A surface Hf atom (bonded to 4 O and 2 F, and to N of the adsorbate; 1.0 Å below the adsorbate-free surface's top heavy atom) beside intact adsorbed pyridine on fluorine-terminated m-HfO2(001) with a bridging F density of 7.6 nm⁻² (coverage 0.95 per nm²) was studied in HSE06 ΔSCF on r²SCAN+rVV10 geometries (remark: its lab check passed, but had no case like this; one of several forms of this termination; the surface is metastable, as it has a lower form; its calibration, in a metal, may not carry over; less sure for a transition metal in a compound), where its core-level Hf 4f7/2 binding energy (from the vacuum level of the adsorbate-free surface, calibrated to one measured line) equals 22.61 eV.